Computed values

PBEsol+DMFT at 1200 K with U = 7 eV and no U on the anions, paramagnetic predicts that cubic Ni7O8 (No. 225) (u: 7.0, double counting: following, kelvin: 1200) has a band gap of the paramagnetic state from DMFT of 0.0 eV, a largest long-lived local moment along one axis in paramagnetic DMFT of 1.7 μB and a max. local √⟨m_z²⟩ (DMFT) of 1.82 μB.